{"compound": "rhombohedral Al₃In₂P₂Sb₃", "space_group": "R3m", "method": "PET-OMat-S (machine-learned potential)", "elastic tensor component C44 [GPa]": 24.71, "isotropic Poisson ratio (VRH)": 0.273, "HV (empirical estimate) [GPa]": 4.089, "longitudinal acoustic velocity (polycrystalline average) [km s⁻¹]": 4.495, "vt (polycrystal) [km s⁻¹]": 2.512, "Debye temperature derived from elastic moduli [K]": 272.4}
{"compound": "MoPd6Al", "space_group": "P4/mmm", "method": "EAM (force field)", "elastic tensor component C44 [GPa]": 59.75, "isotropic Poisson ratio (VRH)": 0.389, "longitudinal acoustic velocity (polycrystalline average) [km s⁻¹]": 4.406, "vt (polycrystal) [km s⁻¹]": 1.881, "Debye temperature derived from elastic moduli [K]": 254.6}
{"compound": "rhombohedral AlGa₄N₂As₃", "space_group": "R3m", "method": "PET-OMAD-S (machine-learned potential)", "elastic tensor component C44 [GPa]": 37.77, "isotropic Poisson ratio (VRH)": 0.316, "HV (empirical estimate) [GPa]": 5.787, "longitudinal acoustic velocity (polycrystalline average) [km s⁻¹]": 5.194, "vt (polycrystal) [km s⁻¹]": 2.696, "Debye temperature derived from elastic moduli [K]": 345.4}
{"compound": "cubic IrZrLiSi", "space_group": "F-43m", "method": "DFT-PBEsol", "elastic tensor component C44 [GPa]": 104.3, "isotropic Poisson ratio (VRH)": 0.297, "longitudinal acoustic velocity (polycrystalline average) [km s⁻¹]": 5.538, "vt (polycrystal) [km s⁻¹]": 2.978, "Debye temperature derived from elastic moduli [K]": 405.4}
{"compound": "trigonal Cd₂Pb₄Se₅Te", "space_group": "P-3m1", "method": "MACE-MPA-0 (machine-learned potential)", "elastic tensor component C44 [GPa]": 21.01, "isotropic Poisson ratio (VRH)": 0.328, "longitudinal acoustic velocity (polycrystalline average) [km s⁻¹]": 3.011, "vt (polycrystal) [km s⁻¹]": 1.523, "Debye temperature derived from elastic moduli [K]": 165.9}
{"compound": "trigonal Os₂SrO₆", "space_group": "P-31m", "method": "DFT-PBEsol", "elastic tensor component C44 [GPa]": 37.65, "isotropic Poisson ratio (VRH)": 0.339, "longitudinal acoustic velocity (polycrystalline average) [km s⁻¹]": 4.412, "vt (polycrystal) [km s⁻¹]": 2.176, "Debye temperature derived from elastic moduli [K]": 303.6}
{"compound": "trigonal Bi₂BaO₆", "space_group": "P-31m", "method": "PET-OMat-S (machine-learned potential)", "elastic tensor component C44 [GPa]": 25.20, "isotropic Poisson ratio (VRH)": 0.313, "longitudinal acoustic velocity (polycrystalline average) [km s⁻¹]": 3.955, "vt (polycrystal) [km s⁻¹]": 2.062, "Debye temperature derived from elastic moduli [K]": 260.5}
{"compound": "tetragonal Ga₆HfTi", "space_group": "P4/mmm", "method": "PET-OMat-S (machine-learned potential)", "elastic tensor component C44 [GPa]": 37.38, "isotropic Poisson ratio (VRH)": 0.324, "longitudinal acoustic velocity (polycrystalline average) [km s⁻¹]": 4.106, "vt (polycrystal) [km s⁻¹]": 2.097, "Debye temperature derived from elastic moduli [K]": 273.9}
{"compound": "rhombohedral Sn₃Mg₂S₅", "space_group": "R-3m", "method": "PET-OMat-S (machine-learned potential)", "elastic tensor component C44 [GPa]": 42.66, "isotropic Poisson ratio (VRH)": 0.276, "longitudinal acoustic velocity (polycrystalline average) [km s⁻¹]": 4.917, "vt (polycrystal) [km s⁻¹]": 2.734, "Debye temperature derived from elastic moduli [K]": 323.2}
{"compound": "trigonal ZnNiBaF₆", "space_group": "P312", "method": "DFT-PBEsol", "elastic tensor component C44 [GPa]": 31.11, "largest local spin magnetic moment μ_spin [Bohr magnetons]": 1.674, "isotropic Poisson ratio (VRH)": 0.354, "longitudinal acoustic velocity (polycrystalline average) [km s⁻¹]": 4.628, "vt (polycrystal) [km s⁻¹]": 2.200, "Debye temperature derived from elastic moduli [K]": 298.1}
{"compound": "rhombohedral Al₃CuNbTa", "space_group": "R3m", "method": "PET-OMAD-S (machine-learned potential)", "elastic tensor component C44 [GPa]": 95.65, "isotropic Poisson ratio (VRH)": 0.222, "longitudinal acoustic velocity (polycrystalline average) [km s⁻¹]": 5.993, "vt (polycrystal) [km s⁻¹]": 3.583, "Debye temperature derived from elastic moduli [K]": 480.8}
{"compound": "rhombohedral Hg₄S₂SeTe", "space_group": "R3m", "method": "PET-MAD-S 1.6 (machine-learned potential)", "elastic tensor component C44 [GPa]": 10.75, "isotropic Poisson ratio (VRH)": 0.369, "longitudinal acoustic velocity (polycrystalline average) [km s⁻¹]": 2.886, "vt (polycrystal) [km s⁻¹]": 1.313, "Debye temperature derived from elastic moduli [K]": 143.1}